Computed values

compound	space group	functional	result
Ag4AlTa	F-43m, cubic	HISS	volume 17.9 Å³/atom
ZnIn2PbCl6	R3	DFT-HSE06	lowest optical phonon at the zone centre (negative if imaginary) 28.05 cm⁻¹